When the reaction O-H* + RuCp2 → O-Ru(C5H5)* + CpH (RuCp2 = bis(cyclopentadienyl)ruthenium) at a full inhibitor layer of bis(dimethylamino)dimethylsilane (bound by SiMe2(NMe2)2 + H* → SiC4H12N* + C2H7N; 2.1 per nm²), less one molecule per cell, on a-SiO2 (4.1 OH/nm²) (1.45 nm² supercell, gas pressure 10 Pa) is calculated with transition-state theory on ωB97M-V//r²SCAN+rVV10 (remark: not checked against measurements; one patch of a glass that a learned potential made; the reference layer relaxed to a lower form; the slab has a lower form; with estimated vibrations), the Arrhenius activation energy of the reaction from the adsorbed state (250 °C) is 2.52 eV, the log10 of the rate constant of the reaction from the adsorbed state in s⁻¹ (250 °C) is -12.7, the log10 of the reverse rate constant in s⁻¹ (250 °C) is 4.4, the Arrhenius activation energy of desorption of the gaseous product (250 °C) is 1.06 eV, the log10 of the rate constant of desorption of the gaseous product in s⁻¹ (250 °C) is 7.8 and the log10 of the reaction probability per collision (250 °C) is -22.3.